We ran G0W0@ωB97X-D3(BJ)//ωB97X-D3(BJ) on gaseous ZnMe2(NH3) (name: amminedimethylzinc) (remark: not checked against measurements) and found that its binding energy of occupied level 2 (counted from the highest, with levels of like energy grouped) is 9.7 eV, its binding energy of occupied level 3 (counted from the highest, with levels of like energy grouped) is 12.6 eV, its binding energy of occupied level 4 (counted from the highest, with levels of like energy grouped) is 12.7 eV, its binding energy of occupied level 5 (counted from the highest, with levels of like energy grouped) is 13.0 eV, its binding energy of occupied level 6 (counted from the highest, with levels of like energy grouped) is 13.2 eV and its binding energy of occupied level 7 (counted from the highest, with levels of like energy grouped) is 15.5 eV.
When gaseous Mg(OH)(acac) (name: (acetylacetonato)(hydroxo)magnesium) is calculated with G0W0@ωB97X-D3(BJ)//ωB97X-D3(BJ) (remark: not checked against measurements), the binding energy of occupied level 2 (counted from the highest, with levels of like energy grouped) is 10.2 eV, the binding energy of occupied level 3 (counted from the highest, with levels of like energy grouped) is 10.3 eV, the binding energy of occupied level 4 (counted from the highest, with levels of like energy grouped) is 11.6 eV, the binding energy of occupied level 5 (counted from the highest, with levels of like energy grouped) is 12.8 eV, the binding energy of occupied level 6 (counted from the highest, with levels of like energy grouped) is 13.4 eV and the binding energy of occupied level 7 (counted from the highest, with levels of like energy grouped) is 14.0 eV.